Within LAK on r²SCAN geometries, a Ga atom (bonded to 5 O at 1.87 to 2.02 Å) in am-Ga₂O₃ (quenched structure 7, no defects) (remark: such values missed their lab check; a learned potential made the glass) is found to have a quadrupole coupling C_Q of ⁷¹Ga of -11.1 MHz.
MoPt2-type WPt₂ ((101) surface orientation, in-plane transport direction orthogonal to [010], no grain boundaries, purely diffuse surface scattering) was studied in r²SCAN + a Boltzmann size-effect model (remark: not checked against measurements; its bulk resistivity comes from a calculation that missed its lab check), where its square-wire resistivity at 295 K (5 nm wide) equals 81.4 μΩ cm, its square-wire resistivity at 295 K (10 nm wide) equals 58.0 μΩ cm and its square-wire resistivity at 295 K (20 nm wide) equals 46.0 μΩ cm.
The vacancy–Sr complex (VO–SrLa) in hexagonal La₂O₃ (lowest formation energy configuration for each q) was studied in r2SCAN meta-GGA (remark: not checked against measurements), where its relaxation volume (charge -1, Fermi level at the valence band top) equals 8.6 Å³, its relaxation volume (charge -1, Fermi level at the conduction band bottom) equals 8.3 Å³, its slope of the formation energy with tensile biaxial strain in the (001) plane (charge -1, Fermi level at the valence band top) equals -117 meV/%, its slope of the formation energy with tensile strain under uniaxial stress along [100] (charge -1, Fermi level at the valence band top, minimum over orientations) equals -31 meV/% and its slope of the formation energy with tensile strain under uniaxial stress along [100] (charge -1, Fermi level at the valence band top, maximum over orientations) equals -18 meV/%.
layered hexagonal (held flat) AlN with C on 4.17% of the anion sites and O on 4.17% of the anion sites (no external stress, supercell composition Al₄₈C₂N₄₄O₂) was studied in r²SCAN+rVV10, where its mean Bader charge of Al equals 2.53 e, its mean Bader charge of N equals -2.53 e, its mean Bader charge of O equals -1.81 e and its mean Bader charge of C equals -3.17 e.
The recoil ejection of AlF from the surface of reconstructed OH-terminated amorphous Al₂O₃ after substitution of OH by F at an areal density of 3.6 nm⁻² (single trajectory, E_recoil = 28.56 eV, AlF with its bridging ligands kicked collectively along the outward normal, 4 Al–O + 1 F–Al bonds to the surface, Al depth 2.39 Å below the top atom, cell area 1.11 nm², 0 K) was studied in r²SCAN molecular dynamics (remark: a learned potential made the glass), where its greatest force pulling the AlF back equals 6.72 eV/Å, its rise of the AlF at the greatest force equals 2.43 Å, its angle of its flight from the normal (as the AlF comes clear) equals 19 degrees, its kinetic energy of its lateral motion (as the AlF comes clear) equals 0.43 eV, its kinetic energy of its rotation and vibration (as the AlF comes clear) equals 0.44 eV and its kinetic energy of the slab (as the AlF comes clear) equals 4.82 eV.
Within DD-r²SCAN, the Zr–Ge complex (ZrSi–GeSi) in quartz (SiO₂) in P3₂21 (spin-polarized, total moment 0 μB at charge state 0 and 1 μB at charge state -1) (remark: the same atoms are lower as another defect; the pair isn't bound at some charges; one vibration describes it poorly; from an extrapolated curve; such values missed their lab check) is found to have a Huang Rhys factor (charge -1, from the geometry of charge 0) of 150.
An O atom (bonded to C) of intact adsorbed CO on clean monoclinic HfO₂(-111) slab (areal coverage of 0.76 per square nanometer) was studied in r²SCAN+rVV10, where its bond length O-C equals 1.12 Å and its height above the adsorbate-free surface's top heavy atom equals 2.3 Å.
Within LAK on r²SCAN geometries, an O atom (bonded to 2 Ga and 1 Zn at 1.85 to 2.00 Å) (the higher in coupling of 2 such) in amorphous Ga-Zn oxide (Ga:Zn = 2:1) (defect-free, quenched sample 8) (remark: such values missed their lab check; a learned potential made the glass) is found to have a quadrupole coupling C_Q of ¹⁷O of 5.46 MHz.
A freestanding 0.76-nm-thick (111)-oriented thin film of Co1 Si1 in P2₁3 (12 atomic layers, inequivalent faces, top face Co-terminated and cut 0.71 Å above the next Si layer, with an ordered N overlayer of 3 atoms/nm² on the top face) was studied in PBEsol on rescaled r²SCAN geometries (remark: functionals differ widely on its moments), where its density of states at the Fermi level (per atom of the conductor) equals 0.753 states/(eV atom).
Within PBE0-D3(BJ)//ωB97X-D3(BJ), the gas-phase reaction (C5H5)Rh(CH2CHCHCH2) + PH₃ → Rh(CH₂CHCHCH₂)(PH₂) + cyclopentadiene (remark: the same calculation in ωB97M-V missed its lab check on transition metals' reaction enthalpies) is found to have a reaction enthalpy at 298 K of 164.9 kJ/mol.
Within rev-vdW-DF2, rhenium cluster (n = 4) on a monolayer MoTe₂ support (minimum-energy configuration found, non-reacted with the surface) (remark: the same calculation in r2SCAN+rVV10 missed its lab check; an atom lies within the surface; includes the cost of raising sunken adatoms to the surface; rests on an intact structure that is metastable against reacting with the surface) is found to have a binding energy per atom against isolated adatoms (positive if bound) of -0.39 eV and an energy to detach one atom as an isolated adatom of 1.10 eV.
Within r2SCAN meta-GGA, bulk diffusion of O in W (remark: this method missed its lab check) is found to have an energy of the substitutional O above the most stable state of O there of 0.28 eV and an energy of the interstitial O above the most stable state of O there of 0.00 eV.